{"compound": "amorphous HfO2 with 6.7 OH per nm², after adsorbing 3.3 HCl per nm²", "system": "reaction HCl(g) → HCl(surface, split or whole), 1.20 nm² cell", "method": "rev-vdW-DF2//r2SCAN+rVV10", "remark": "not checked against measurements; a rebuilt layer, which a real surface needn't reach; one patch of a glass that a learned potential made", "ΔEr averaged over coverage from 0 to this value [eV]": -1.29, "mean ΔE_rxn from 1.7 nm⁻² up to this coverage [eV]": -1.21}
{"compound": "HF-treated Al₂O₃(0001) (alpha phase, bare before treatment, 0.7 molecules adsorbed per nm²)", "system": "reaction HF(g) → HF(surface, split or whole), lateral cell area of 1.37 nm²", "method": "rev-vdW-DF2//r2SCAN+rVV10", "remark": "not checked against measurements", "ΔEr averaged over coverage from 0 to this value [eV]": -2.28}
{"compound": "rearranged form of bare β-Ga2O3(010), after replacing 10.2 O per nm² by S", "system": "reaction O(surface) + H2S(g) → S(surface) + H2O(g), 1.37 nm² cell", "method": "HSE06//r2SCAN+rVV10", "remark": "not checked against measurements; a rebuilt layer, which a real surface needn't reach", "ΔEr averaged over coverage from 0 to this value [eV]": -0.58, "mean ΔE_rxn from 7.3 nm⁻² up to this coverage [eV]": 0.01}
{"compound": "hydroxylated bixbyite In₂O₃(111), with 3.4 bridging OH per nm², after replacing 2.3 OH per nm² by F", "system": "reaction OH(surface) + 1/2 F2(g) → F(surface) + 1/2 O2(g) + 1/2 H2(g), lateral cell area of 1.78 nm²", "method": "r2SCAN+rVV10", "remark": "not checked against measurements", "ΔEr averaged over coverage from 0 to this value [eV]": -0.69}
{"compound": "initially bare Al(111), after adsorbing 14.5 F per nm²", "system": "reaction HF(g) → F(surface) + 1/2 H2(g), 0.83 nm² cell", "method": "rev-vdW-DF2//r2SCAN+rVV10", "remark": "r2SCAN+rVV10 missed its lab check; a rebuilt layer, which a real surface needn't reach", "ΔEr averaged over coverage from 0 to this value [eV]": -1.79}
{"compound": "initially bare Ir(111), after adsorbing 23.6 F per nm²", "system": "reaction F(g) → F(surface), 0.76 nm² cell", "method": "r2SCAN+rVV10", "remark": "this method missed its lab check; a rebuilt layer, which a real surface needn't reach", "ΔEr averaged over coverage from 0 to this value [eV]": -3.17}
{"compound": "HF-adsorbed α-quartz SiO₂(0001) (7.0 molecules/nm², initially bare with Si–O–Si termination)", "system": "reaction HF(g) → HF(surface, split or whole), lateral cell area of 1.44 nm²", "method": "r2SCAN+rVV10", "remark": "not checked against measurements; a rebuilt layer, which a real surface needn't reach", "ΔEr averaged over coverage from 0 to this value [eV]": -1.21, "mean ΔE_rxn from 4.9 nm⁻² up to this coverage [eV]": -0.74}
{"compound": "initially bare amorphous InGaZnO4, after adsorbing 1.7 HCl per nm²", "system": "reaction HCl(g) → HCl(surface, split or whole), 1.16 nm² cell", "method": "HSE06//r2SCAN+rVV10", "remark": "not checked against measurements; a rebuilt layer, which a real surface needn't reach; one patch of a glass that a learned potential made", "ΔEr averaged over coverage from 0 to this value [eV]": -2.20, "mean ΔE_rxn from 0.9 nm⁻² up to this coverage [eV]": -2.04}